First-principles data

Compound & Symmetry & System & Method & Remark & CBM effective mass [m0] & lab value \\
\hline
GaP & - & under biaxial strain of +0.8% in the (001) plane & GGA-PBE & - & 0.32 & GaP (F-43m): electron mass 0.25 m_e (n-type, cyclotron mass, B along [100], pulsed-field cyclotron resonance) \\
rhombohedral LiAsCl6 & #148 & - & GGA-PBEsol & doubtful & 0.86 & - \\
rhombohedral GeTe & - & under biaxial strain of +2% in the (0001) plane, other dimensions fixed & revPBE & - & 0.28 & - \\
tetragonal AlB2N3 & #119 & under biaxial strain of +1% in the (100) plane & DFT-LDA & - & 0.43 & - \\
tetragonal HfSnO4 & #109 & - & GGA-PBE & - & 0.32 & - \\
BN & F-43m & - & RPBE & - & 0.39 & - \\
PbCl2 & Fm-3m & on the lattice of BaCl2 & rSCAN & - & 0.54 & - \\
BaCO3 & R3m & +3% uniaxial strain along [0001] & r²SCAN & doubtful & 0.92 & - \\
antiperovskite Ca3NSb & - & under biaxial strain of -2% in the (111) plane & r²SCAN & - & 0.20 & - \\
rock-salt BaS & - & under biaxial strain of -0.5% in the (001) plane & PBE+D3(BJ)+SOC & doubtful & 0.43 & - \\
cubic Li3Sb & #225 & under biaxial strain of +1.6% in the (001) plane, other dimensions fixed & DFT-LDA & - & 0.38 & - \\
tetragonal AlB2N2P & #119 & - & GGA-PBEsol & - & 0.33 & - \\
tetragonal K2HF & #123 & - & GGA-PBEsol & doubtful & 0.75 & - \\
ZnO & F-43m & - & GGA-PBE & - & 0.12 & ZnO (wurtzite, P63mc): electron mass 0.275 m_e (6 K, cyclotron resonance) \\
trigonal AlYO3 & #156 & - & GGA-PBEsol & - & 0.38 & - \\
hexagonal LiBaAs & #187 & under 1 GPa pressure & LDA (VWN) & - & 0.12 & - \\
zinc-blende CdTe & F-43m & at 1 GPa & DFT-LDA & - & 0.05 & CdTe (F-43m) at ambient pressure: electron mass 0.096 m_e (298 K, density-of-states) \\
trigonal MgZn2Se2Te & #156 & - & GGA-PBEsol & - & 0.12 & - \\
c-BP & - & under biaxial strain of -4.5% in the (111) plane & PBEsol+D3(BJ) & - & 0.34 & unstrained BP (zincblende, F-43m): electron mass 0.67 m_e (300 K) \\
orthorhombic Al3P2As & #44 & - & TPSS & doubtful & 0.32 & - \\
GaAl2BN4 & I-42m & -0.8% biaxial strain in the (100) plane & rVV10 & - & 0.40 & - \\
cubic TiNiGe & #216 & at the lattice parameters of TiPtGe & GGA-PBEsol & - & 1.01 & - \\
O3-NaScO2 & - & - & SCAN & - & 1.12 & - \\
tetragonal MgZnO2 & #115 & under biaxial strain of -1.6% in the (100) plane & r²SCAN & - & 0.30 & - \\